G0W0 from r2SCAN, before the exciton gives delafossite copper(I) aluminate in #166 a theoretical G0W0 band gap without excitonic effects of 3.11 eV.
G0W0 from r2SCAN, before the exciton predicts that InGeSe3 in P-31m has a theoretical G0W0 band gap without excitonic effects of 1.59 eV.
G0W0 from r2SCAN, before the exciton predicts that cubic LiTCB in #215 has a theoretical G0W0 band gap without excitonic effects of 10.88 eV.
G0W0 from r2SCAN, before the exciton gives triclinic ordered Hf0.875Ti0.125O2 in #1 a theoretical G0W0 band gap without excitonic effects of 5.33 eV.
G0W0 from r2SCAN, before the exciton predicts that monoclinic ordered Hf0.5Zr0.5O2 in #4 has a theoretical G0W0 band gap without excitonic effects of 6.12 eV.
G0W0 from r2SCAN, before the exciton gives cubic SrTe2 in #205 a theoretical G0W0 band gap without excitonic effects of 3.15 eV.
G0W0 from r2SCAN, before the exciton gives monoclinic ZnBa2Si2O7 in #15 a theoretical G0W0 band gap without excitonic effects of 7.01 eV.
G0W0 from r2SCAN, before the exciton predicts that Ruddlesden-Popper distrontium titanate in #139 has a theoretical G0W0 band gap without excitonic effects of 4.01 eV.